Compound; Space group; Theory; Result; experimental value
MgZr7O15; P-1; r²SCAN; "density 5.62 g cm⁻³; energy above the lowest-energy combination of other phases 78 meV per atom; E_coh 7.24 eV/atom"; -
Mg6NbO8; Cmmm; r²SCAN; "density 4.00 g cm⁻³; energy above the lowest-energy combination of other phases 109 meV per atom; E_coh 5.47 eV/atom"; -
La3SbO3; Fmmm; r²SCAN; "density 5.72 g cm⁻³; energy above the lowest-energy combination of other phases -40 meV per atom; E_coh 6.38 eV/atom"; -
CuMn2Te3; Imm2; r²SCAN; "density 5.30 g cm⁻³; energy above the lowest-energy combination of other phases 55 meV per atom; E_coh 3.24 eV/atom; Fermi-level density of states 0.35 per eV per atom"; -
Ag6Zn3Si5Te12; R3; r²SCAN; "density 5.56 g cm⁻³; energy above the lowest-energy combination of other phases 46 meV per atom; E_coh 2.95 eV/atom"; -
Ca4VO5; I4/m; r²SCAN+U; "density 3.74 g cm⁻³; energy above the lowest-energy combination of other phases 35 meV per atom"; -
MgAgAs-type LuAuSn; -; r²SCAN; "density 11.32 g cm⁻³; energy above the lowest-energy combination of other phases -163 meV per atom; E_coh 4.55 eV/atom"; -
YBeGe2; Cmcm; r²SCAN+rVV10; "density 5.75 g cm⁻³; energy above the lowest-energy combination of other phases 115 meV per atom; E_coh 4.56 eV/atom; Fermi-level density of states 0.31 per eV per atom"; -
CaV4O11; C2/m; r²SCAN; "density 3.08 g cm⁻³; energy above the lowest-energy combination of other phases 15 meV per atom; E_coh 5.90 eV/atom"; -
ErGa; Cmcm; r²SCAN+rVV10; "density 8.70 g cm⁻³; energy above the lowest-energy combination of other phases -43 meV per atom; Fermi-level density of states 0.53 per eV per atom"; -
ZnAl2Zr7N11; P31m; r²SCAN; "density 5.89 g cm⁻³; energy above the lowest-energy combination of other phases 48 meV per atom; E_coh 6.47 eV/atom; Fermi-level density of states 0.13 per eV per atom"; -
S; R-3; optB86b-vdW; "density 2.34 g cm⁻³; energy above the lowest-energy combination of other phases 31 meV per atom"; density = 2.14 g/cm³ (epsilon rhombohedral (S6 rings))
Sn4AsSe3; Pm-3m; r²SCAN+rVV10; "density 6.33 g cm⁻³; energy above the lowest-energy combination of other phases 59 meV per atom; E_coh 3.43 eV/atom; Fermi-level density of states 0.38 per eV per atom"; -
Ba2WO5; Cmc2_1; r²SCAN; "density 6.25 g cm⁻³; energy above the lowest-energy combination of other phases 92 meV per atom; E_coh 6.14 eV/atom"; -
shcherbinaite (V2O5); -; r²SCAN+U; "density 3.38 g cm⁻³; energy above the lowest-energy combination of other phases 11 meV per atom"; density = 3.357 g/cm³
VO2F; Cmcm; r²SCAN+U; "density 3.06 g cm⁻³; energy above the lowest-energy combination of other phases 73 meV per atom"; -